DFT results

- low-cristobalite SiO$_{2}$(101) with 4.9 single silanol groups per square nanometre, reaction O-Hf(NEtMe)3* + glycol → O-Hf(NEtMe)2(OCH2CH2OH)* + HNEtMe (co-reactant's ligand exchange; following O-H* + Hf(NEtMe)4 → O-Hf(NEtMe)3* + HNEtMe; the grafted Hf is bonded to one O and one OH of the surface), A = 1.63 nm² per surface cell: rev-vdW-DF2//r2SCAN+rVV10 (remark: r2SCAN+rVV10 missed its lab check on barriers) forward reaction barrier from the adsorbed state 0.22 eV, transition state energy with respect to the isolated reactants -0.73 eV, activation energy of the reverse reaction starting from the adsorbed products 1.09 eV, overall reaction barrier, maximum energy rise from any state to a subsequent state, including product desorption 0.91 eV
- Cl-covered Si(001)-2×1, with one Ge atom just under the site, reaction H(g) + Cl* → HCl(g) (abstraction by a radical) at a surface Si atom, 2.36 nm² cell: HSE06-D3(BJ)//r2SCAN+rVV10 with a CCSD(T) cluster correction (remark: r2SCAN+rVV10 missed its lab check on barriers) forward reaction barrier from the adsorbed state 0.53 eV, transition state energy with respect to the isolated reactants 0.51 eV, activation energy of the reverse reaction starting from the adsorbed products 1.06 eV, overall reaction barrier, maximum energy rise from any state to a subsequent state, including product desorption 0.53 eV
- Cu$_{2}$O(100) with 5.6 bridging OH/nm² (model of native copper oxide), reaction SiMe2(NMe2)2 → SiMe2(NMe2)* + NMe2* (with further changes of bonds; SiMe2(NMe2)2 = bis(dimethylamino)dimethylsilane), A = 1.43 nm² per cell: rev-vdW-DF2//r2SCAN+rVV10 (remark: r2SCAN+rVV10 missed its lab check on barriers; the saddle covers only part of the step) transition-state energy relative to the adsorbed state 1.58 eV, TS energy relative to separated reactants 0.71 eV
- borophosphosilicate glass (BPSG) with 3 B and 2 P atoms per 14 Si atoms (Si$_{28}$B$_{6}$P$_{4}$O$_{75}$ cell), reaction P=O + H2O → P(OH)-OH of one molecule with one P=O bond, at one 1.46 Å bond picked for a low product, with the attacked P bonded to 4 O, and the double bond's O to 1 P: r2SCAN+rVV10 (remark: barely checked against measurements; the glass is a bond-switching model; other bonds change too; probably about 0.2 eV too low, to judge by coupled cluster on molecules; includes the molecule's move from another atom, where it may react more easily) E$_{act}$ with respect to the molecule's most favorable state next to the bond 2.44 eV
- H-covered Si(001)-2×1 with unrebonded SB steps, reaction GeH2(g) + H* → GeH3* (insertion in a surface bond) at a surface Si atom at a step's edge, 4.73 nm² cell: ωB97M-V//r2SCAN+rVV10 (remark: not checked against measurements) forward reaction barrier from the adsorbed state 0.35 eV, transition state energy with respect to the isolated reactants -0.41 eV, reverse barrier 1.48 eV
- hydroxylated monoclinic HfO$_{2}$($\bar{1}$11) surface with terminal and bridging OH densities of 2.3 and 2.3 nm⁻², respectively, reaction O-H* + Ta(NtBu)(NEt2)3 → O-Ta(NtBu)(NEt2)2* + HNEt2 (first ligand exchange), A = 1.31 nm² per surface cell: rev-vdW-DF2//r2SCAN+rVV10 (remark: r2SCAN+rVV10 missed its lab check on barriers) forward reaction barrier from the adsorbed state 0.18 eV, transition state energy with respect to the isolated reactants -1.23 eV, activation energy of the reverse reaction starting from the adsorbed products 0.25 eV, overall reaction barrier, maximum energy rise from any state to a subsequent state, including product desorption 1.03 eV
- bare Cu(111), reaction C5H7O2* + H2O → Hacac + OH* at a full inhibitor layer of acetylacetone (enol) (bound by Hacac → C5H7O2* + ½ H2; 2.7 per nm²), 1.48 nm² cell: optB88-vdW//r2SCAN+rVV10 (remark: r2SCAN+rVV10 missed its lab check on layers' densities and losses; from a constrained structure, not a true saddle; includes a rearrangement of the surface) transition-state energy relative to the adsorbed state 0.67 eV
- a-Si$_{3}$N$_{4}$ with 4.3 NH$_{2}$/nm² and 4.3 NH/nm², reaction Mo(PhEt)2 → Mo(PhEt)* + PhEt (Mo(PhEt)2 = bis(ethylbenzene)molybdenum), A = 1.16 nm² per cell: rev-vdW-DF2//r2SCAN+rVV10 (remark: r2SCAN+rVV10 missed its lab check on barriers; a lower path may exist; crowded by its periodic images; from a constrained structure, not a true saddle; its edge-sharing tetrahedra may be unusually reactive; one patch of a glass that a learned potential made; the slab has a lower form) transition-state energy relative to the adsorbed state 1.78 eV